First-principles data

MnCs$_3$O$_4$ (I$\bar{4}$2m) was studied in PBE, where its net moment equals 0.00 μB per atom.
Within r²SCAN, CrFe$_2$CuS$_5$ (Pnma) is found to have a net moment of 0.00 μB per atom.